First-principles data

reaction in which OH⁻, accompanied by N(CH3)4⁺, splits the Si–N bond of the silicon nitride model fragment Si(NH2)F2-N(SiH3)2 in an aqueous medium, 3 additional explicit water molecules, 1 M preassociated etchant, alternative associative pathway, not the lowest path found by PBE0-D3(BJ)/SMD//B3LYP-D4 (remark: this method missed its lab check; ωB97M-V's Si-N barriers are far below those from measured etch rates) => free energy of activation ΔG_act (25 °C, max. rise from reactants or any prior minimum) 66.4 kJ/mol
reaction of the HF2⁻ anion with Si(OH)2F–OSiH3 (model compound for SiO2) that cleaves the Si–O linkage in water, associative alternative to the lowest reaction path identified, at 1 M etchant with 4 more explicit waters by ωB97M-V/SMD//B3LYP-D4 (remark: this method missed its lab check) => free energy of activation ΔG_act (25 °C, max. rise from reactants or any prior minimum) 37.2 kJ/mol